With HSE06+D3(BJ), we obtain for monoclinic Al1 Ga1 Te2 (Cm, No. 8) a mh* (harmonic average over directions) of 0.260 mₑ, a shear modulus (VRH average) of 20.59 GPa, an isotropic Young's modulus in the Voigt–Reuss–Hill (VRH) scheme of 50.77 GPa, a highest Γ-point phonon frequency of the simulation cell of 397.4 cm⁻¹, a mixing energy relative to GaTe and AlTe in the R-3m structure of -12.45 meV per atom and a Hill-averaged Poisson ratio of 0.233.
With r2SCAN meta-GGA, we obtain for a germanium-on-antimony substitution (Ge_Sb) (site 2 of 2) in tetragonal In4 Sb3 Se1 (I-42m, No. 121) (sublattice concentration 1/12) a cell parameter a of 6.524 Å, a lattice parameter c of 12.92 Å, an average bond length at the dopant site (4 nearest neighbors) of 2.634 Å and a ΔV/V (per-atom volumes) of -2.039 %.
With HSEsol, we obtain for a thin (100)-oriented layer of Pd2 Si2 Y1 (thickness ≈ 8 Å) a theoretical electronic band gap of 0.00 eV.
Calculations on an antimony-on-bismuth substitution (Sb_Bi) in tetragonal Bi2 Ga2 Sn1 (I4/mmm, No. 139) (sublattice concentration 1/10) with DFT (PBEsol) yield a substitution energy of 0.07 eV.
With r²SCAN+rVV10, we obtain for monoclinic Ca5 Mn1 Se6 (C2/m, No. 12) a largest atomic spin magnetic moment of 4.634 Bohr magnetons.
Calculations on a neutral iron vacancy (V_Fe) in cubic Co1 Fe1 Ga1 Ti1 (F-43m, No. 216) (32-atom supercell) with HSE06 hybrid DFT yield an average DOS within approximately ±0.4 eV of the Fermi level of 0.227 states/eV per atom.
With r²SCAN+SOC, we obtain for a tellurium-on-antimony substitution (Te_Sb) (next to 5 In and 1 Sb) in monoclinic As1 In3 Sb2 (C2/m, No. 12) (sublattice concentration 1/8) an average DOS within approximately ±0.4 eV of the Fermi level of 0.361 states/eV per atom.
Calculations on thortveitite-type Mn2As2O7 (110) (5.2 Å thick film) with DFT (PBEsol) (remark: not the ground state) yield an ionization energy of 5.87 eV.
With r2SCAN meta-GGA, we obtain for a mercury-on-copper substitution (Hg_Cu) (site 2 of 2) in famatinite-type Cu3SbSe4 (sublattice concentration 1/12) an average DOS within approximately ±0.4 eV of the Fermi level of 0.344 states/eV per atom.
Calculations on tetragonal Si1 Ta1 Zr1 (001) (I4/mmm, No. 139) (14.6 Å thick film) with r²SCAN+SOC yield a theoretical electronic band gap of 0.00 eV.
Calculations on a neutral aluminum vacancy (V_Al) (site 4 of 6) in monoclinic Al6 As1 N1 P4 (Pm, No. 6) (48-atom supercell) with DFT-LDA (remark: doubtful: the moment doesn't fit the electron count, so bands are partly filled on this k-mesh) yield a total spin magnetic moment of the cell of 0.663 Bohr magnetons and a largest atomic spin magnetic moment of 0.158 Bohr magnetons.
Calculations on tetragonal Co4 Ni1 Pt4 (I4/mmm, No. 139) with PBEsol+DMFT yield a theoretical electronic band gap of 0.00 eV.
With HSE06 hybrid DFT, we obtain for alpha-NiMoO4 (C2/m, No. 12) a heat of formation of -1.82 eV/atom. Experiment gives it a formation enthalpy of -251.3 kcal/mol (298 K).
Calculations on Pb substituting for Sn in alpha-SnO (P4/nmm) (1 in 16) with DFT-LDA yield an average DOS within approximately ±0.4 eV of the Fermi level of 0.055 states/eV per atom.
Calculations on orthorhombic Ag1 Hg3 Nb6 (Amm2, No. 38) with DFT (PBEsol) yield a B0 of 142 GPa.
Calculations on a tungsten-on-bismuth substitution (W_Bi) in hexagonal Bi2 Ge3 O9 (P6_3/m, No. 176) (sublattice concentration 1/4) with HSE06 hybrid DFT yield a theoretical width of the largest electronic gap close to EF of 2.054 eV, a theoretical HOMO-LUMO gap of 2.027 eV and a total spin magnetic moment of the cell of 3 Bohr magnetons.
With r²SCAN+D3(BJ), we obtain for a germanium-on-boron substitution (Ge_B) (next to 1 F and 3 O) in trigonal B2 Bi1 F1 O4 (P3_2, No. 145) (sublattice concentration 1/6) a total spin magnetic moment of the cell of 1 Bohr magnetons and a largest atomic spin magnetic moment of 0.148 Bohr magnetons.
Calculations on monoclinic Nb1 Si4 Ti1 (C2/m, No. 12) with DFT (PBEsol) yield an elastic-constant Debye temperature TD of 610.8 K.
With DFT-LDA, we obtain for a carbon-on-oxygen substitution (C_O) (site 1 of 4) in grossite (CaAl4O7) (sublattice concentration 1/28) a total spin magnetic moment of the cell of 2 Bohr magnetons and a largest atomic spin magnetic moment of 1.552 Bohr magnetons.
With GFN1-xTB (tight binding), we obtain for In3P2As (Pm) a shear modulus (VRH average) of 18.97 GPa, an isotropic Young's modulus in the Voigt–Reuss–Hill (VRH) scheme of 51.69 GPa, a Hill-averaged Poisson ratio of 0.362 and an empirically predicted hardness HV of 2.864 GPa.
With MACE-MPA-0 (machine-learned potential), we obtain for a neutral Pt vacancy (site 2 of 4) in Hf2Pt9Ga (P4/mmm) (24-atom cell, from the pure elements) a formation energy E_f of 2.04 eV.
With PET-OMat-S (machine-learned potential), we obtain for an indium-on-cadmium substitution (In_Cd) (next to 2 S, 1 Se and 1 Te) in triclinic Cd6 S4 Se1 Te1 (P1, No. 1) (sublattice concentration 1/12) a substitution energy of 0.49 eV.
With HSE06 hybrid DFT, we obtain for triclinic Cd1 Hg1 Se3 Zn1 (P1, No. 1) a theoretical width of the largest electronic gap close to EF of 1.067 eV and a theoretical HOMO-LUMO gap of 1.067 eV.
Calculations on trigonal Ni3 Sr2 (P-3m1, No. 164) with MACE-MPA-0 (machine-learned potential) yield a c44 of 7.85 GPa and a Hill-averaged Poisson ratio of 0.316.